Within r²SCAN, Ti₄Ru₅Ga (P4/mmm) is found to have a lattice parameter a of 3.064 Å, a unit-cell parameter c of 15.16 Å, a ρ of 8.941 g/cc, a nearest-neighbor distance averaged over all atoms of 2.624 Å and a shortest interatomic distance d_min of 2.603 Å.
Ti3RhZn2 (P4mm) was studied in r²SCAN, where its lattice parameter a equals 3.140 Å and its unit-cell parameter c equals 9.251 Å.